According to PBEsol, InTeS2 [R-3m] has a near-Fermi-level density of states (DOS, window half-width ≈ 0.2 eV) of 0.331 states/eV per atom, a mean magnitude of the group velocity on the Fermi surface of 5.644 10⁵ m/s, an arithmetic mean of the Voigt and Reuss shear moduli of 11.43 GPa, a Young's modulus (Voigt–Reuss–Hill average) of 32.30 GPa, an elastic stiffness constant C11 of 63.49 GPa and an elastic stiffness constant C12 of 52.72 GPa.

According to r2SCAN, Zn substituting for Ni (site 3 of 4) in monoclinic CaY₃Ni₈ [#8] (sublattice concentration 1/24) has an a of 8.703 Å, a lattice constant b of 5.061 Å, a c of 8.773 Å, an average distance from the dopant site to its 6 nearest neighbors of 2.530 Å and a ΔV_atom/V_atom of 0.879 %.

According to LDA, Te substituting for Sb in orthorhombic Ga₅AlP₄Sb₂ [#25] (sublattice concentration 1/8) has a calculated maximum gap around the Fermi energy of 0.302 eV and a calculated energy gap between occupied and unoccupied states of 0.000 eV.

According to r2SCAN, Cu substituting for Mn in tetragonal Hf₂MnB₂ [#127] (sublattice concentration 1/6) has an a of 6.069 Å, a c of 3.358 Å, an average distance from the dopant site to its 12 nearest neighbors of 2.715 Å and a ΔV_atom/V_atom of 0.571 %.

According to r2SCAN-L, the (001) monoclinic Au₃Ag₄ surface [#12] (12.5 Å thick layer) has a workfunction of 4.4 eV.

At the PBEsol level, the (112̄0) trigonal NaLiBe₂P₂ surface [#164] (9.1 Å thick layer) shows a calculated minimum direct band gap of 1.324 eV.

According to HSE06, the (010) orthorhombic Ru₃GaAl₂ surface [#65] (19.0 Å thick layer) has a workfunction of 4.9 eV.

At the r2SCAN level, the (100) tetragonal ZrNi₂Al₅ surface [#139] (6.0 Å thick layer) shows a near-Fermi-level density of states (DOS, window half-width ≈ 0.2 eV) of 0.386 states/eV per atom.